Computed values

According to r2SCAN+rVV10, the reaction [C4H9S]* + Si2Cl6 → Cl* + [C4H9S]Si(SiCl3)Cl2 at a full inhibitor layer of butanethiol (bound by BuSH → C4H9S* + ½ H2; 5.6 per nm²), less one molecule per cell, on clean (100)-oriented TiN surface (1.78 nm² cell) (remark: the reference layer relaxed to a lower form) has a dTS(Si–S), reacting atoms of 3.48 angstrom, a dTS(Cl–Ti), reacting atoms of 2.81 angstrom and a dTS(Si–Cl), reacting atoms of 2.15 angstrom.